compound & space group & case & functional & result & experimental value \\
\hline
Rb₃ScCr₂Se₆ (rubidium scandium chromium selenide) & C2/m & - & r2SCAN+rVV10 & electron density of states mass 2.6 m_e; effective density of conduction states at 300 K 1.1e+20 per cm³; distance to the next conduction band of its spin 0.08 eV; distance to the conduction bottom of the other spin 0.40 eV; hole mass 1.3 m_e; hole density of states mass 1.5 m_e & - \\
BiTeO₄F & C2/m & - & DFT (r2SCAN) & field gradient Vzz (Bi) -9.00 ×10²¹ V/m²; field gradient's asymmetry (Bi) 0.57; quadrupole coupling size (Bi) 91.8 MHz; highest NQR line (Bi) 14.9 MHz; field gradient Vzz (Te) 5.42 ×10²¹ V/m²; field gradient's asymmetry (Te) 0.80 & - \\
intermetallic ScZrIr₆ & P4/mmm & - & DFT (r2SCAN) & absorption of a small sphere in water (400 to 700 nm) 12 μm²/μm³; absorption of a small sphere in water (700 to 1350 nm) 3.9 μm²/μm³ & - \\
intermetallic ZrTi₄ & I4/m & - & DFT (r2SCAN) & interband ε2 (3 eV) 16; interband ε2 (5 eV) 7.6 & - \\
Cr3Fe2N & P41212 & - & DFT (r2SCAN) & log moment slope with log volume 1.69; hydrostatic bulk modulus 130 GPa & - \\
α-bismuth stannate & Cc & - & DFT (r2SCAN) & hole mass (along b) 10 m_e; hole mass (at 5° from the normal to the ab plane) 11 m_e; hole mass (at 5° from a) 25 m_e & - \\
intermetallic Ca₄PdAg₃ & P4/mmm & - & DFT (r2SCAN) & electrons per atom (filled shells, Pd 4d) 9.7; band centre from the Fermi level (filled shells, Pd 4d) -2.81 eV; electrons per atom (filled shells, Ag 4d) 9.9; band centre from the Fermi level (filled shells, Ag 4d) -5.08 eV & - \\
Y3Sc2Rh3 & Cmcm & - & DFT (r2SCAN) & wavelength (dip in reflectance) 490 nm; reflectance (dip in reflectance) 46 % & - \\
Ti3NbMn & C2/m & - & DFT (r2SCAN) & resistivity times mean free path along worst axis 32.2 ×10⁻¹⁶ Ω m² & - \\
intermetallic Ag₂Au₄Zn₅ & C2/m & - & DFT (r2SCAN) & electrons per atom (filled shells, Ag 4d) 9.9; band centre from the Fermi level (filled shells, Ag 4d) -4.93 eV; electrons per atom (filled shells, Au 5d) 9.8; band centre from the Fermi level (filled shells, Au 5d) -4.90 eV; electrons per atom (filled shells, Zn 3d) 10; band centre from the Fermi level (filled shells, Zn 3d) -7.70 eV & - \\
Fr₂AuCl₄ (francium gold chloride) & P4/mmm & - & r2SCAN+rVV10 shifted to the HSE06 gap & refractive index at long wavelengths 1.76; electronic permittivity 3.11; refractive index at 589 nm 1.57; birefringence at long wavelengths 0.227; birefringence at 589 nm 0.089; onset of direct absorption at 1 per μm 1.82 eV & - \\
Y₈AsP₃Te₄ & R-3m & - & r2SCAN+rVV10 & nearest neighbours (Y–P) 2.80 Å; nearest neighbours (Y–As) 2.85 Å; nearest neighbours (Y–Te) 3.09 Å & - \\
Al₃Cu₂NiTi₂Hf & Amm2 & - & DFT (r2SCAN) & nearest neighbours (Cu–Al) 2.40 Å; nearest neighbours (Ni–Al) 2.44 Å; nearest neighbours (Ti–Ni) 2.58 Å; nearest neighbours (Hf–Ni) 2.67 Å & - \\
CdZnSe₂ (cadmium zinc selenide) & Pmn2₁ & - & r2SCAN+rVV10 shifted to the HSE06 gap & refractive index at 589 nm (along a) 2.71; refractive index at 589 nm (along b) 2.77; refractive index at 589 nm (along c) 2.78 & - \\
tin antimonide & I4mm & - & r2SCAN+rVV10 & shear modulus 28.3 GPa; Young's modulus 71.5 GPa; Poisson ratio 0.26; density 6.70 g/cm³; hydrostatic bulk modulus 46.0 GPa; universal anisotropy index 1.7 & SnSb (phase not stated): density = 6.94 g/cm³ \\
Sr₂PtO₄ (strontium platinum oxide) & I4₁/acd & - & DFT (r2SCAN) & hole mass (in the ab plane) 1.4 m_e; hole mass (along c) 48 m_e & - \\
IrLa₄Se₂S & P2/m & - & r2SCAN+rVV10 & permittivity at 633 nm (ε1) 4.0; permittivity at 633 nm (ε2) 3.7 & - \\
Pr₅Si₃N₉ & Cmce & - & DFT (r2SCAN) & hole mass (along a) 0.64 m_e; hole mass (along b) 1.3 m_e; hole mass (along c) 5.8 m_e & - \\
intermetallic Sr₂Pt₃ZnSn₄ & P-4m2 & recoil-free γ-ray resonance absorption by tin-119 & DFT (r2SCAN) & mean isomer shift against CaSnO3 or SnO2 1.73 mm/s & - \\
HfZr₂N (hafnium zirconium nitride) & Cmc2₁ & - & DFT (r2SCAN) & quadrupole coupling size (N) 0.325 MHz; highest NQR line (N) 0.288 MHz & - \\
SrGa₂Te₄ (strontium gallium telluride) & I4/m & - & r2SCAN+rVV10 & formation energy -0.8 eV/atom & - \\
Hf3Ru2Cu & P4/mmm & - & DFT (r2SCAN) & interband ε2 (0.5 eV) 34; interband ε2 (0.75 eV) 24; interband ε2 (1 eV) 25; interband ε2 (1.25 eV) 26; interband ε2 (1.5 eV) 28; interband ε2 (2 eV) 19 & - \\
H₃OFeAs₂F₁₃ & Pnma & - & r2SCAN+U+rVV10 shifted to the HSE06 gap & refractive index at long wavelengths 1.45; electronic permittivity 2.12; refractive index at 589 nm 1.46; birefringence at long wavelengths 0.018; birefringence at 589 nm 0.019; Abbe number 73 & - \\
Li4UF8 & Pnma & - & r2SCAN+U & bulk over shear modulus 1.87; longitudinal sound speed 4.59 km/s; transverse sound speed 2.56 km/s; mean sound speed 2.85 km/s; Debye temperature 384 K; minimum lattice thermal conductivity 1.1 W/(m K) & - \\